According to r2SCAN+rVV10, C16H17NO4 [P21] has an EFG tensor eigenvalue Vzz for N of 2.59 ×10²¹ V/m², an asymmetry parameter of the electric field gradient at N of 0.33, a size of the N NMR quadrupolar coupling CQ of 1.28 MHz and a highest ν_NQR(N) of 1.07 MHz.

At the r2SCAN shifted to the HSE06 gap level, GaPdNaO4 [Imma] shows an index of refraction for a-polarized light (589 nm) of 2.20, a nb(589 nm) of 2.52 and a refractive index along the c axis at 589 nm of 2.37.

At the DFT-r2SCAN level, Sn3Pd [Cmcm] shows a mean net atomic charge of Pd from Bader analysis of -0.71 e and a mean net atomic charge of Sn from Bader analysis of 0.24 e.

According to DFT-r2SCAN, LiLaNiP2 [P4/nmm] has a minimum nickel–phosphorus bond distance d_min of 2.29 Å, a minimum lithium–phosphorus bond distance d_min of 2.58 Å and a minimum lanthanum–phosphorus bond distance d_min of 3.07 Å.